DFT results

According to optB88-vdW on rev-vdW-DF2 geometries, an ordered monolayer of the carboxylic acid C12H24O2 (R-COOH → RCOO* + ½ H2, R = undecyl) on bare Co(0001) (4.76 molecules per nm², 1 per cell) (remark: not checked against measurements; uncertain by about 0.2 μB) has a coating-induced spin moment change of the ferromagnetic slab of -0.1 μB per molecule.

According to binary-encounter-Bethe (BEB) theory on Hartree-Fock orbitals with an ωB97M-V threshold, gaseous Mo(CO)(PH3) (name: carbonyl(phosphine)molybdenum) (remark: not checked against measurements; Hartree-Fock's electronic state may differ from DFT's; a ground state's spin is unsure) has a Maxwellian electron-impact ionization rate coefficient at T_e = 2 eV of 1.6e-15 m³/s, a Maxwellian electron-impact ionization rate coefficient at T_e = 3 eV of 7.4e-15 m³/s, a Maxwellian electron-impact ionization rate coefficient at T_e = 5 eV of 3.2e-14 m³/s and a Maxwellian electron-impact ionization rate coefficient at T_e = 10 eV of 1.2e-13 m³/s.

At the transition-state theory on rev-vdW-DF2 with r²SCAN+rVV10's prefactor level, a single H adatom on bare β-Si3N4(0001) (remark: the same calculation in r2SCAN+rVV10 missed its lab check on barriers; the surface is metastable, as it has a lower form) shows a site-to-site jump frequency per path along the easiest direction at 25 °C of 3.7e-22 s⁻¹, a site-to-site jump frequency per path along the easiest direction at 100 °C of 3.3e-15 s⁻¹, a site-to-site jump frequency per path along the easiest direction at 250 °C of 3e-07 s⁻¹ and a site-to-site jump frequency per path along the easiest direction at 400 °C of 0.0079 s⁻¹.

At the r²SCAN-D4//ωB97X-D3(BJ) level, the gas-phase dissociation SnH2F2 → SnH2F + F (remark: not checked against measurements) shows a bond dissociation energy (BDE) at 0 K of 4.99 eV.

At the CCSD(T)//ωB97X-D3(BJ) level, the gas-phase dissociative electron attachment e⁻ + OPh → Ph + O⁻ (parent molecule: phenoxyl radical) (remark: not checked against measurements) shows a thermodynamic threshold energy at 0 K of 3.95 eV.

At the r²SCAN+rVV10 level, paired Gd_Hf and V_O at the 180° DW on (010) in o-HfO2 (Pca2_1) (for a complex in the +1 charge state at (0, 0, 0) and (0.25, -0.25, 0.25) of the nonpolar parent cell, one per 53 Å² of wall, 3-fold oxygen site, tetragonal distortion unreversed, polar layers in registry) (remark: the defect changes its form as the wall passes) shows a shortest gadolinium bond in the energetically preferred domain of 2.14 Å and a QTAIM (Bader) net charge of Gd in its favored domain of 2.17 e.

According to PBEsol (partly with r²SCAN force constants) + T-matrix and Boltzmann transport, the point defect Li_i in zinc-blende gallium arsenide [#216] (defect charge +1, concentration 1e20 cm⁻³, carrier-phonon scattering not included) (remark: the same calculation in r2SCAN missed its lab check on dopants that give free carriers; the defect's scattering is probably a little low) has a κ_L at 200 K of 47.6 W/mK, a κ_L at 400 K of 22.7 W/mK and a κ_L at 600 K of 14.5 W/mK.

According to r²SCAN+rVV10//rev-vdW-DF2, the reaction Mo((CH3)3CN)2(N(CH3)2)2* → Mo(CH3C(CH2)(CH3)N)((CH3)3CN)(N(CH3)2)2* + H* on Mo(110) precovered with 3.4 N(CH3)2 per nm² (slab area 1.75 × 10⁻¹⁴ cm² per cell) (remark: the same calculation in rev-vdW-DF2 missed its lab check on clean surfaces' barriers; the layer rearranges into a higher form than its reference, and a lower one may exist; it binds differently on the clean surface) has a change in transition-state energy from the clean surface, with both energies relative to the gas of 4.07 eV.

According to HSE, the point defect Al_Ti in antiferrodistortive strontium titanate (charge +1, spin 1, about C1 symmetry, nucleus: Ti with 6 O at 1.84 to 2.14 Å, 2.14 Å from the atom with the most spin, mean of 2 alike) (remark: some of the distortion may be the host's own) has a ⁴⁷Ti isotropic hyperfine coupling constant of 1.28 MHz, an anisotropic HFCC b(⁴⁷Ti) in A∥ = A_iso + 2b of -0.08 MHz, an e²qQ/h of ⁴⁷Ti of 14.9 MHz, an EFG asymmetry (V_xx − V_yy)/V_zz of 0.87, a spin density integrated over the atom's Voronoi cell of -0.020 electrons and a s contribution to the site's PAW-sphere spin magnetisation of -0.001 electrons.

At the BEEF-vdW on rescaled rev-vdW-DF2 geometries level, F in place of one Ni atom 0.5 Å below the Ni/Si-terminated NiSi(111) surface (axes b < a < c, F relaxes off the site) (remark: the same calculation in rev-vdW-DF2 missed its lab check on pure metals; a host atom moved far off its site; metastable, as the impurity lies lower away from the site) shows a substitutional defect formation energy E_f (F source: gaseous HF − ½ H2, Ni sink: ferromagnetic solid Ni) of 0.12 eV and an energy of the impurity at this site relative to the same kind of site 4.0 Å deep (negative means more stable here) of -3.13 eV.

At the HSE level, a nearest-neighbor Ti_In–O_i pair in bixbyite indium oxide [#206] (lowest-energy configuration for each charge state) (remark: the supercell may bias an open shell's anisotropy; not checked against measurements) shows a defect level E(+2/+1) − E_v, hydrostatic strain with ΔV/V₀ = -1.5% of 0.430 eV, a defect level E(+2/+1) − E_v, hydrostatic strain with ΔV/V₀ = +1.5% of 0.552 eV, a (+2/+1) transition level above the valence band maximum under -2% biaxial (001) in-plane strain, for the lowest-energy orientation of 0.389 eV, a (+2/+1) transition level above the valence band maximum under +2% biaxial (001) in-plane strain, for the lowest-energy orientation of 0.546 eV, a (+2/+1) charge transition level above the VBM at -1% strain under uniaxial stress along [110], most favorable defect orientation of 0.473 eV and a (+2/+1) charge transition level above the VBM at +1% strain under uniaxial stress along [110], most favorable defect orientation of 0.510 eV.

According to PBE0-D3(BJ)//ωB97X-D3(BJ), the gas-phase electron-impact dissociative ionization e + TiBr4 → TiBr3⁺ + Br + 2e (remark: not checked against measurements) has a thermodynamic threshold energy at 0 K of 11.84 eV.

At the ωB97M-V//r²SCAN+rVV10 level, the etch step (*Ge)(*GeH)(*Si)SiH + HF(g) → (*Ge)(*GeH)(*Si)SiF + H2(g) (HF replacing H) on Si0.5Ge0.5(100)-(2×1), with one H on each dimer atom (Si site, starting bonds (Å): H 1.49, Si 2.36, Ge 2.40, Ge 2.45, cell 1.22 nm²) (remark: not checked against measurements; one random arrangement of the alloy) shows an energy of adsorption before the reaction step (negative if bound) of -0.21 eV, an energy change of reaction, separated reactants to products after desorption of -0.96 eV, a ΔE from separated reactants to adsorbed products, prior to desorption of -1.02 eV and a ΔE_des of the gaseous product of 0.06 eV.

At the r²SCAN level, an O atom (bonded to 2 In and 2 Ga; 2.71 Å from the defect) at an O vacancy holding one H (charge +1; as H on metal; the missing O was bonded to 1 In and 3 Ga; nearest metals Ga at 2.1 Å, Ga at 2.1 Å, In at 2.2 Å, Ga at 2.4 Å and Ga at 3.2 Å) in a-InGaO (In:Ga = 1:2) (remark: not checked against measurements; a learned potential made the glass; without the cell's charged background, about 0.2 eV higher per unit of positive charge; with the core hole its sign may differ) shows an initial-state O 1s core-level binding energy shift relative to the O average in the defect-free film of 0.57 eV and a change in the atom's initial-state O 1s binding energy on introducing the defect of 0.31 eV.

At the harmonic transition-state theory on optB88-vdW//rev-vdW-DF2 level, the reaction TiCpCl3* + Si* → TiCpCl2* + SiCl* on Si-terminated C49-TiSi2(021) (axes a < c < b) (remark: the same calculation in rev-vdW-DF2 missed its lab check on barriers; a lower path, on which other bonds change too, may exist; the barrier may be too low, as DFT didn't follow the whole path) shows a 200 °C forward rate constant per site at unit coverages, log10(k/s⁻¹) of 7.8, a 300 °C forward rate constant per site at unit coverages, log10(k/s⁻¹) of 8.5 and a 400 °C forward rate constant per site at unit coverages, log10(k/s⁻¹) of 8.9.

At the r²SCAN+rVV10 level, monoclinic (P21/c) HfO2 with B on 12.5% of the cation sites and compensating vacancies on 3.12% of the O sites (stress-free, one quasi-random Hf28B4O62 cell) (remark: not checked against measurements) shows a B_H of 190 GPa and a modulus of rigidity (Hill average) of 88 GPa.

According to r²SCAN+rVV10, an inhibitor layer of (diethylamino)trimethylsilane (bound by SiMe3(NEt2) → SiC7H18N* + ½ H2) on bare W(110) slab (1.48 nm² of surface per supercell) (remark: this method missed its lab check on layers' densities and losses) has a stepwise reaction energy per added molecule for a coverage increase from 0 to 0.7 molecules/nm² of -1.52 eV, a stepwise reaction energy per added molecule for a coverage increase from 0.7 to 1.3 molecules/nm² of -1.29 eV and a stepwise reaction energy per added molecule for a coverage increase from 1.3 to 2 molecules/nm² of -1.22 eV.

At the r²SCAN+rVV10 level, interstitial Pd inside the layer in free-standing monolayer 2H-MoS2 (remark: the same atoms are lower as another defect; not checked against measurements) shows a binding energy of the free neutral atom to the sheet (positive if bound) of -2.44 eV.

According to r²SCAN on r²SCAN+rVV10 geometries, one CO molecule in OSG (SiCOH) with two methyl groups per three Si atoms (modeled as Si27C18O45H54) (lowest-energy site in one cell, centered 2.77 Å from the nearest atom of the pristine glass, shortest contact C–H 2.60 Å) (remark: not checked against measurements; the glass is a bond-switching model) has an insertion energy (from the gas phase, negative when bound) of -0.04 eV.

At the transition-state theory on r²SCAN+rVV10 level, the etch step *Cu + *Cl → CuCl(g) (the Cu is an adatom, and takes Cl from the terrace) on Cu(111) with 1.1 Cl per nm² on its terrace (0.88 nm² cell) (remark: not checked against measurements; a higher saddle may lie on the way; the products lie above the transition state) shows a log10 of the first-order rate constant k (s⁻¹) for crossing the barrier at 25 °C of 10.0, a log10 of the first-order rate constant k (s⁻¹) for crossing the barrier at 250 °C of 11.0 and a log10 of the first-order rate constant k (s⁻¹) for crossing the barrier at 600 °C of 11.6.

According to r²SCAN-D4//ωB97X-D3(BJ), the gas-phase dissociative ionization e⁻ + AlCpCl2 → AlCpCl⁺ + Cl + 2 e⁻ (remark: not checked against measurements) has a thermodynamic threshold energy at 0 K of 10.73 eV.

At the r²SCAN level, a suspended 0.43 nm diameter [100]-oriented nanowire of copper dialuminide [#140] (6-atom Al4Cu2 repeat unit) (remark: not checked against measurements; partly reconstructed from the ideal cut) shows an E − E_bulk per atom at 0 K of 1.334 eV/atom and a (E − E_bulk)/A at 0 K (A the nominal surface area) of 1.59 J/m².

According to HSE06-D3//r²SCAN+rVV10, AlCl3 on clean α-Al2O3(0001) (non-dissociative adsorption, θ = 0.73 nm⁻²) (remark: not checked against measurements) has an E_ad referenced to 0.5 Al2Cl6 of -5.16 eV.

At the r²SCAN + defect scattering theory level, C on Si's site in Ta2Si [I4/mcm] (remark: not checked against measurements; spin-orbit coupling would change it) shows an average residual resistivity per at.% over crystal directions, dilute limit of 15.0 μΩ cm per at.%, a Δρ_0,a/c in the dilute limit of 18.1 μΩ cm per at.% and a dilute-limit defect resistivity per at.% for current along c of 8.60 μΩ cm per at.%.